Computed values

r2SCAN molecular dynamics predicts that the recoil ejection of Si from the surface of bare (100) face of Si0.5Ge0.5 reconstructed into a p(2×2) pattern of tilted dimers (kick 50° from the outward normal at a random open azimuth to the Si atom, which has 3 Si-Ge bonds to the surface and lies 0.88 Å below the highest atom, 1.22 nm² cell at 0 K, one trajectory after a recoil of 7.029 eV) has a force pulling the Si back (at 115.31 fs) of 0.30 eV/Å and a force pulling the Si back (at 148.07 fs) of 0.22 eV/Å.